Calculated properties

Formula, Symmetry, Case, Functional, Remark, Result
ordered Ba0.5Sr0.5PtP, #164, -, r²SCAN+rVV10, -, optical transmission window width above the lowest-energy plasmon 0.00 eV; width of the photon-energy range with indefinite permittivity 0.54 eV; C*ab 8; lightness index L* 76; redness (a*) 2; CIE b* 8
Ta3O7F, #65, -, r²SCAN+rVV10, -, cell volume per atom 14.1 A^3/atom
CuBSeS, I212121, "temperature: 300, bands: hse06, carriers: holes, doping: 19", "strained cells' levels (r²SCAN, without spin-orbit coupling)", -, deformation potential E_def of the valence band 1.3 eV
SrH, #164, -, PBEsol, -, bulk resistivity at room temperature 52.6 μΩ·cm
ordered Hg0.5Cd0.5I2, #115, -, r²SCAN, -, me* 0.29 m₀
Li3(N3)Cl2, #12, -, r²SCAN, without LO-TO splitting, ω_max(Γ) 2226 cm^-1
PdTeS, #29, -, PBEsol, -, mass per unit volume 6.92 g/cm^3; DOS at the Fermi level 0.30 per eV per atom
Pd2OCl2, #141, (110) surface plane, r²SCAN, -, ionization potential (IP) 6.73 eV
ZnGeSbP, #33, -, "r²SCAN+rVV10, averaged at 300 K", -, average hole effective mass 0.54 m₀
RuGa2Sn, #136, -, "r²SCAN, from the Fermi surface", -, average unscreened plasma frequency 0.97 eV
BeTe, #216, -, r²SCAN, -, cell volume per atom 22.6 A^3/atom
Sr7Cl2F12, P-6, -, r²SCAN, -, cell volume per atom 16.1 A^3/atom
Mn3GaC, #221, -, r²SCAN, -, formation energy per atom -0.16 eV per atom
ZrCl4, #12, -, r²SCAN, -, ε_inf 3.65
K2AgVO5, #11, -, r²SCAN+rVV10, -, total magnetic moment per atom 0.00 μ_B/atom
Hf2BCl2, #166, -, r²SCAN+rVV10, -, "current spin polarisation (positive for majority spin) 0.0 %; √⟨v_F²⟩ 7.45 10⁵ m/s; ωp,min over all directions 0.42 eV; resistivity–mean free path product 22.9 10⁻¹⁶ Ω m²; ρ0λ along the optimal transport axis 15.3 10⁻¹⁶ Ω m²; free-carrier plasma frequency along the direction where it is highest 4.90 eV"